Simulation summary

| Crystal | Symmetry | Case | Theory | Average binding energy Eb of Li inserted into the lattice voids [eV] | Average Li insertion potential vs. Li metal [V] | Volumetric strain ΔV/V0 due to filling with Li [%] | Number of Li atoms inserted per formula unit | E_hull of the Li-filled phase (that phase excluded from the hull) [meV/atom] |
|---|---|---|---|---|---|---|---|---|
| Nb4O5 | Cmmm | element: Li | r²SCAN | 1.09 | 1.09 | 5.6 | 2 | 146 |
| NbLi3O4 | I-43m | element: Li | r²SCAN | -0.22 | -0.22 | 12.3 | 1.5 | 141 |